Simulation summary

Crystal  Symmetry  System  Functional  Calculated band gap [eV]
HfCl4  I-42m  -  HSE06+D3  6.35
AgSn2  Fm-3m  (111) plane strained biaxially by -0.8%  WC  0.00
Ti2WNi  Fm-3m  under uniaxial strain of +1% in the [001] direction  HSEsol+SOC  0.00
Ca4Pd  Pm-3m  -  DFT-r2SCAN  0.00
AgCa2Br5  C2/c  -  M06-SX  3.80
Sc2SiO5  I41/amd  -  evGW@r2SCAN  6.52
W3S2Se4  P3m1  -  HISS  0.00
ZnLaNi2As2  P-3m1  -  DFT (LDA)  0.00
Se2O  C2  -  HSE06+D3  2.33
Hf2WAl3  R-3m  +3% axial strain along [0001] at fixed cross-section  DFT-HSE06  0.00
Sr4SSe3  Pmmm  -  DFT-PBEsol  2.07
SrRhZn  Imma  -  revTPSS  0.00
BaH2CdO2Cl2  P3m1  -  evGW0@r2SCAN  5.21
Ga4N3P  Cm  constrained to the Al4N3P lattice  DFT-HSE06  0.79
CdIn2SiN4  I-42m  at 15 GPa  GW (G0W0@HSE06)  2.22
KLiSnS2  C2/m  -  DFT-HSE06  2.34
Cu2Sc2S3Te  C2  -  HISS  1.66
CaPdAg  Imma  -  DFT-HSE06  0.00
CuAgN2C2O2  C2/m  -  SCAN+rVV10  1.80
Mg2Cd2ZnS5  I-4m2  -  DFT-PBEsol  1.87
NbMoS3Se  P3m1  under uniaxial strain of +1.5% in the [11-20] direction  r2SCAN+rVV10  0.00
pseudocubic Si3P4  P-43m  -  PBE0-1/3  2.18
Rb2TeBr4I2  I4/m  -  HISS  2.57
Cs3Ag3Sb2  R-3m  -  WC  1.31